{"formula": "amorphous InGaZnO4 (cooled at 3 K/ps)", "case": "Ga atom (with a share of the trapped electrons; neighbours O at 1.94, 1.94 and 1.96 Å; nearest metal Zn at 2.44 Å; 1.39 Å from the defect) at an O vacancy (charge 0; the missing O was bonded to 1 Ga and 2 Zn; nearest metals Ga at 1.4 Å, Zn at 1.8 Å, Zn at 1.9 Å, Ga at 2.9 Å and Ga at 3.0 Å)", "xc": "HSE06 on r2SCAN geometries", "remark": "such values missed their lab check; a learned potential made the glass", "quadrupole coupling C_Q of ⁷¹Ga [MHz]": -24.2, "field-gradient asymmetry η": 0.71}
{"formula": "monoclinic HfO₂", "sg": "P2₁/c, no. 14", "case": "nearest-neighbor Ta_Hf–C_O pair, charge -1, at a 4-fold site of O, C1 symmetry, local vibrational mode: the only one, mainly a stretch of Ta-C", "xc": "HSE06 at r2SCAN's lattice", "remark": "its lab check passed, but had no case like this", "harmonic wavenumber [cm-1]": 924}